DFT results

In-doped layered hexagonal GaN (16.7% of cation sites, layers held flat), epitaxially strained to the (0001) plane of the wurtzite phase at -1% biaxial strain, single Ga40In8N48 SQS by r²SCAN (remark: not checked against measurements) => a 3.212 angstrom, unit-cell edge c 5.438 angstrom